Calculated properties

Crystal & Space group & Method & Result \\
\hline
niobium germanide Nb₈Ge & Fmmm, orthorhombic & r2SCAN & nearest neighbours (Nb–Nb) 2.80 Å; nearest neighbours (Nb–Ge) 2.82 Å \\
calcium yttrium manganese oxide CaY₃Mn₄O₁₂ & Pm, monoclinic & r²SCAN+U & mean Bader charge (Ca) 1.60 e; mean Bader charge (Y) 2.24 e; mean Bader charge (Mn) 1.85 e; mean Bader charge (O) -1.31 e \\
Sr-Fe-Al compound SrFeAl₄ & Pmma, orthorhombic & r2SCAN & bulk modulus 57 GPa \\
scandium rhodium silicide Sc₄Rh₇Si₆ & Im3̄m, cubic & r2SCAN & absorption of a small sphere in water (400 to 700 nm) 11 μm²/μm³; absorption of a small sphere in water (700 to 1350 nm) 3.5 μm²/μm³ \\
bismuth cadmium oxide BiCdO₃ & R3, rhombohedral & r2SCAN & nearest neighbours (Bi–O) 2.12 Å; nearest neighbours (Cd–O) 2.22 Å \\
Ti-W-Pd compound Ti₂WPd & P4/mmm, tetragonal & r2SCAN & field gradient Vzz (Pd) 8.92 ×10²¹ V/m²; field gradient's asymmetry (Pd) 0.00; quadrupole coupling size (Pd) 142 MHz; highest NQR line (Pd) 42.7 MHz \\
rubidium sodium iron oxide Rb₂NaFeO₃ & Cmme, orthorhombic & r²SCAN+U shifted to the HSE06 gap & onset of direct absorption at 1 per μm 4.26 eV; calculated onset above band gap 0.16 eV; onset of direct absorption at 10 per μm 4.40 eV; direct absorption at 589 nm 0.00 per μm; efficiency of an ideal solar cell 0.5 μm thick by direct absorption 0.0 % \\
CaEuH2Br2 & P4mm & r²SCAN+U & mean spins with what they induce (Eu) 6.99 μB \\
sodium cobalt niobium sulfide NaCoNbS₃ & P2₁/m, monoclinic & r2SCAN & states at the Fermi level 0.14 per eV per atom \\
Nb-Mn-Co compound Nb₂MnCo₃ & R3̄m, rhombohedral & r2SCAN & quadrupole coupling size (Mn) 16.3 MHz; highest NQR line (Mn) 4.88 MHz; field gradient Vzz (Co) -3.87 ×10²¹ V/m²; field gradient's asymmetry (Co) 0.79; quadrupole coupling size (Co) 39.3 MHz; highest NQR line (Co) 7.85 MHz \\
hafnium vanadium boride HfV₄B₂ & Cmmm, orthorhombic & r2SCAN & electrons per atom (filled shells, Hf 5d) 3.0; band centre from the Fermi level (filled shells, Hf 5d) -2.75 eV; electrons per atom (filled shells, V 3d) 4.0; band centre from the Fermi level (filled shells, V 3d) -1.64 eV; electrons per atom (filled shells, B 2p) 2.7; band centre from the Fermi level (filled shells, B 2p) -3.29 eV \\
C₁₅H₂₀O₄S & P1̄, triclinic & r²SCAN+rVV10 & electron mass (at 2° from a) 5.5 m_e; electron mass (at 14° from [01−1]) 20 m_e; electron mass (at 11° from [011]) 44 m_e \\
Li3Ag(NO3)4 & R32 & r2SCAN & electron mass (in the ab plane) 2.0 m_e; electron mass (along c) 8.0 m_e \\
4H-copper & P6₃/mmc, hexagonal & r2SCAN & permittivity at 633 nm (ε1) -13; permittivity at 633 nm (ε2) 13 \\
lanthanum nickel iridium germanide La₂Ni₃IrGe₄ & P4mm, tetragonal & r2SCAN & states at the Fermi level 0.59 per eV per atom \\
AgCO₂N₆ & P2/c, monoclinic & r²SCAN shifted to the HSE06 gap & refractive index at 589 nm (along b) 1.82; refractive index at 589 nm (nearly perpendicular to the ab plane) 1.89; refractive index at 589 nm (at 6° from a) 2.09 \\